First-principles data

Q: What does r2SCAN with HSE06 band edges give for amorphous HfO₂ with a Mo₃Ir overlayer (remark: a learned potential made the glass; doubtful)?
A: The Schottky barrier height for holes is 3.92 eV.

Task: estimate the r2SCAN+rVV10 with HSE06 band edges result for R-3m RbHoO2(0001) on Fd-3m Si(111), fit 2 (remark: 4f levels left out).
Answer: valence band offset of the film with respect to the substrate -0.184 eV and conduction band offset of the film with respect to the substrate 3.76 eV

Q: What does r2SCAN+rVV10 give for WC(101̄0) (P6̄m2) on top of TaN(100) (Fm3̄m), lattice match 2?
A: The work of interfacial separation is 4.26 J/m^2, the shortest nearest-neighbor distance across the interface is 2.02 Å and the ΔΦ (film relative to the substrate) is 2.29 eV.

Task: estimate the dielectric-dependent PBE0 result for amorphous Hf₀.₈Mg₀.₂O₁.₈ deposited on GaN (remark: a learned potential made the glass).
Answer: calculated insulator band gap 6.19 eV

Task: estimate the r2SCAN+rVV10 result for AgLaOS(001) (P4/nmm) on top of MgCN₂(011̄2) (R3̄m).
Answer: work of interfacial separation 0.721 J/m^2, shortest nearest-neighbor distance across the interface 2.31 Å and interface dipole potential step ΔV -0.342 eV

Task: estimate the r2SCAN+rVV10 result for CaAg(010) (Cmcm) on top of KN₃(100) (I4/mcm) (remark: this method failed a lab check: work of separation).
Answer: work of interfacial separation 0.541 J/m^2

Q: What does r2SCAN+rVV10 give for TaB₂(101̄1) (P6/mmm) on top of InP(110) (F4̄3m)?
A: The shortest nearest-neighbor distance across the interface is 1.91 Å and the interface dipole potential step ΔV is -0.190 eV.

Task: estimate the r2SCAN+rVV10 with HSE06 band edges result for P-43m Cu3NbSe4(110) on Fm-3m Li2S(110).
Answer: valence band offset of the film with respect to the substrate 1.19 eV and conduction band offset of the film with respect to the substrate -0.983 eV

Task: estimate the r2SCAN+rVV10 with HSE06 band edges result for PbCl₂(100) (Pnma)/Si(110) (Fd3̄m), lattice match 4.
Answer: valence band offset of the film with respect to the substrate -2.59 eV and conduction band offset of the film with respect to the substrate 0.551 eV

Q: What does r2SCAN+rVV10 with HSE06 band edges give for a film of Ti₅Al₂C₃(0001) (R3̄m) on ZnCr₂O₄(111) (Fd3̄m) (remark: this method failed a lab check: a barrier's change between two metals on one substrate)?
A: The Schottky barrier height for electrons is 1.72 eV and the Schottky barrier height for holes is 2.54 eV.

Q: What does r2SCAN+rVV10 with HSE06 band edges give for Ga₂AsP(100) (P4̄m2) [zincblende (110)]/GaAs(110) (F4̄3m)?
A: The valence band offset of the film with respect to the substrate is -0.223 eV and the conduction band offset of the film with respect to the substrate is 0.231 eV.

Q: What does r2SCAN+rVV10 give for In(110) (I4/mmm) on top of ScGe₂(010) (Cmcm), lattice match 2?
A: The work of interfacial separation is 1.72 J/m^2, the shortest nearest-neighbor distance across the interface is 2.71 Å and the ΔΦ (film relative to the substrate) is -1.06 eV.